crystal	space group	system	functional	remark	result
aluminum vacancy near the Al2O3/Al0.25Ga0.75N(0001) interface	-	interface 2: N-polar Al0.25Ga0.75N(000-1) against Al2O3, site 4.1 Å into Al0.25Ga0.75N with 4 N neighbours	TASK	one site in one model; the defect moves or rebonds away from this site; a broken-symmetry spin state; the same calculation in HSE06 missed its lab check	effective correlation energy U_eff at charge state +2 -0.51 eV; effective correlation energy U_eff at charge state +1 0.18 eV
germanium	-	Cu_Ge, at the measured lattice, charge -1, spin 1, about C3v symmetry, nucleus: Ge with 4 Ge at 2.45 to 2.46 Å, 6.15 Å from the atom with the most spin, mean of 6 alike	HSE06	the ground state is unsure; probably depends on the cell's size; sensitive to the k-mesh; the isotropic part lacks core polarization	⁷³Ge hyperfine principal value A1 (ordered by increasing magnitude) -1.49 MHz; ⁷³Ge A-tensor principal component (second largest in magnitude) -1.60 MHz; germanium-73 hyperfine interaction along the principal axis of strongest coupling -4.77 MHz
TiN(111) terminated by a full NH layer at the next N lattice sites	-	reaction N-H* + AlCl3 → N-AlCl2* + HCl (first ligand exchange), surface cell area 0.93 nm²	rev-vdW-DF2//r²SCAN+rVV10	not checked against measurements	ΔE_ads before reaction (negative if bound) -1.84 eV; energy change on going from the separated reactants to the separated products -0.77 eV; reaction energy from separated reactants to adsorbed products, before desorption -1.18 eV; energy of desorption of the gaseous product 0.41 eV
cubic ordered AlSb0.75As0.25	P-43m	C_Al, atomically ordered alloy	r²SCAN+rVV10 with HSE06 band edges	this method missed its lab check on levels	zero-phonon energy for hole capture at a centre of charge 0 0.75 eV; Franck–Condon relaxation energy on hole trapping by the 0 charge state 0.11 eV; average phonon energy for hole capture in charge state 0 28 meV; lower limit on the Huang–Rhys factor for hole capture by a center of charge 0 4.0; classical NMP hole-capture barrier (initial charge state 0) 0.91 eV; emission FWHM at 300 K for hole capture in charge state 0 0.19 eV